Simulation summary

Formula  Space group  Theory  Remark  Energy relative to the composition-weighted average of CPb3 and CSn3 in their Pmmn forms [meV/atom]
CSn2Pb  Pmn21  rev-vdW-DF2  doubtful: it includes the strain energy of another functional's geometry  -24.69